1. Ba2Ca (Pnma): DFT-r2SCAN ΔHf 0.03 eV atom⁻¹
2. TiTa2Se6 (C2/m): r2SCAN+rVV10 ΔHf -1.04 eV atom⁻¹
3. AgCuP2O6 (C2/c): DFT-r2SCAN ΔHf -1.69 eV atom⁻¹
4. BaAg3S3 (P6_3/m): r2SCAN+rVV10 ΔHf -0.68 eV atom⁻¹
5. La5As4Se (Immm): r2SCAN+rVV10 ΔHf -1.96 eV atom⁻¹
6. KRaTaS4 (P2_1/m): r2SCAN+rVV10 ΔHf -1.66 eV atom⁻¹
7. Cs4Be3O5 (C2/c): DFT-r2SCAN ΔHf -2.13 eV atom⁻¹
8. CaLa2Ru (C2/m): DFT-r2SCAN ΔHf -0.21 eV atom⁻¹
9. Sr3Ni3Cu (Cmcm): DFT-r2SCAN ΔHf 0.05 eV atom⁻¹
10. CaY2Si2 (P4/mbm): DFT-r2SCAN ΔHf -0.72 eV atom⁻¹
11. La3Cu2Sn4 (C2/m): DFT-r2SCAN ΔHf -0.71 eV atom⁻¹
12. SrHgZn2F8 (I-4): DFT-r2SCAN ΔHf -2.73 eV atom⁻¹
13. Ra2GdSbO6 (Fm-3m): DFT-r2SCAN ΔHf -2.84 eV atom⁻¹
14. Tl3Mn2ZrSe6 (C2/m): r2SCAN+rVV10 ΔHf -0.89 eV atom⁻¹
15. BaInF5 (P2_1/c): DFT-r2SCAN ΔHf -3.43 eV atom⁻¹
16. MgAg4Zn2 (I4/mmm): DFT-r2SCAN ΔHf -0.02 eV atom⁻¹
17. SrPuNbO6 (P-31c): DFT-r2SCAN ΔHf -3.09 eV atom⁻¹
18. Cu2Au3 (C2/m): DFT-r2SCAN ΔHf -0.03 eV atom⁻¹
19. Pb4SeCl6 (Cm): r2SCAN+rVV10 ΔHf -1.29 eV atom⁻¹
20. Co3Al (Fm-3m): DFT-r2SCAN ΔHf -0.23 eV atom⁻¹
21. Ag3ThI2Cl6 (C2/m): r2SCAN+rVV10 ΔHf -1.27 eV atom⁻¹
22. Ag3PtBr2Cl6 (C2/m): r2SCAN+rVV10 ΔHf -0.59 eV atom⁻¹
23. Sc5Mg2Co2 (Cmce): DFT-r2SCAN ΔHf -0.07 eV atom⁻¹
24. Pd2InTe3 (P-3m1): r2SCAN+rVV10 ΔHf -0.41 eV atom⁻¹